Simulation summary

DFT (r2SCAN) predicts that NTi [Fm-3m] (under uniaxial tension along [111], all other stress components relaxed) (remark: past the first instability in r2SCAN) has a distance between the Ti-N neighbours that the load stretches most (at 47.5% tensile strain) of 2.443 Å.